Within DFT (r2SCAN), tetragonal SrTa2H7 (I41md) is found to have a magnetic moment of 0.00 μB per atom.
Within DFT (r2SCAN), tetragonal SrRhAl (P4/nmm) (remark: the magnetic order is undecided) is found to have a magnetic moment of 0.02 μB per atom.
cubic Tl2Ti2O7 (Fd-3m) was studied in r2SCAN+U+rVV10, where its magnetic moment equals 0.00 μB per atom.
SrY2BiSe6 (P21/c) was studied in DFT (r2SCAN), where its magnetic moment equals 0.00 μB per atom.
SmBiMoO5 (C2/m) was studied in r2SCAN+rVV10 (remark: 4f moments left out), where its magnetic moment equals 0.00 μB per atom.
tetragonal LaVP2 (P4/nmm) was studied in r2SCAN+rVV10, where its magnetic moment equals 0.50 μB per atom.
tetragonal SrScO (P4/nmm) was studied in DFT (r2SCAN), where its magnetic moment equals 0.00 μB per atom.
rhombohedral In3Al2N5 (R3m) was studied in DFT (r2SCAN), where its magnetic moment equals 0.00 μB per atom.
cubic HfVOsAl (F-43m) was studied in DFT (r2SCAN), where its magnetic moment equals 0.55 μB per atom.
hexagonal Mn2CoSi3 (P63/mcm) was studied in DFT (r2SCAN), where its magnetic moment equals 0.00 μB per atom.
Mn6GaGe (P-6m2) was studied in DFT (r2SCAN), where its magnetic moment equals 0.72 μB per atom.
Within r2SCAN+U, orthorhombic CrWO4 (Cmmm) is found to have a magnetic moment of 0.67 μB per atom.
tetragonal KV2O5 (P4/n) was studied in r2SCAN+U, where its magnetic moment equals 0.00 μB per atom.
Within DFT (r2SCAN), tetragonal Hf4TiC5 (I4/m) is found to have a magnetic moment of 0.00 μB per atom.
monoclinic Fe2TiO5 (ferric titanate) (C2) was studied in r2SCAN+U, where its magnetic moment equals 0.00 μB per atom.
monoclinic TiO(NO3)2 (titanyl nitrate) (C2/m) was studied in r2SCAN+rVV10, where its magnetic moment equals 0.00 μB per atom.